Calculated properties

According to r2SCAN+rVV10, orthorhombic C₁₈H₁₂ClCu₂N₄O₂ (space group Ama2, no. 40) has an energy above hull of 223 meV/atom, a cohesive energy of 5.28 eV/atom and a density of 2.03 g/cm³. According to r²SCAN, monoclinic Ra₃RhO₆ (space group C2/m, no. 12) has an energy above hull of 28 meV/atom, a cohesive energy of 4.67 eV/atom, a density of 8.19 g/cm³ and a formation energy with spin-orbit coupling of -1.984 eV/atom.